According to r2SCAN meta-GGA, InNi₂Lu₂ (Cmmm, orthorhombic) (a < b setting) (remark: not checked against measurements) has an In s contribution to the projected density of states at the Fermi level of 1 % and an In p-state weight in the summed PDOS at E_F of 17 %.